Simulation summary

orthorhombic MnP (001) (11.7 Å film) was studied in PBEsol, where its E_vac − EF equals 4.99 eV.

Within PBE, the (100) surface of In4AlP5 (I-4) (4.6 Å film) is found to have an E_vac − EF of 4.33 eV.

Within PBEsol, cubic Mn₃Ge (111) (#221) (4.1 Å film) is found to have an E_vac − EF of 4.83 eV.

Within WC, a (010) film of PtNiGeSi (about 12 Å thick) is found to have an E_vac − EF of 4.76 eV.

Within PBE, tetragonal CoPtAl₂ (110) (#123) (6.4 Å film) is found to have an E_vac − EF of 4.85 eV.

Within r2SCAN, S-MgCuAl₂ (001) (14.2 Å film) is found to have an E_vac − EF of 4.33 eV.

Within r2SCAN, monoclinic Al₂Cu (100) (#12) (13.4 Å film) is found to have an E_vac − EF of 4.30 eV.

Within PBE, orthorhombic IrWO₅ (010) (#38) (9.8 Å film) is found to have an E_vac − EF of 5.01 eV.